Computed values

[LAK on r2SCAN geometries] amorphous InGaZnO4 of low density (4.75 g/cm³), In atom (neighbours O at 2.07, 2.09, 2.15, 2.16 and 2.25 Å; nearest metal Ga at 2.98 Å; 2.73 Å from the defect) at an O vacancy holding two H (charge +1; as two H on metals; the missing O was bonded to 1 In and 3 Zn; nearest metals Zn at 1.8 Å, In at 2.0 Å, Zn at 2.1 Å, Zn at 3.0 Å and Zn at 3.1 Å) (remark: a learned potential made the glass; the structure isn't a minimum in HSE06; the isotropic part lacks core polarization; this form is never the stable one in HSE06): ¹¹⁵In Fermi contact hyperfine coupling = -40.3 MHz, smallest-magnitude principal value of the ¹¹⁵In hyperfine tensor = -38.5 MHz, principal value of A(¹¹⁵In) with the second-largest magnitude = -40.6 MHz, ¹¹⁵In hyperfine interaction along the principal axis of strongest coupling = -41.7 MHz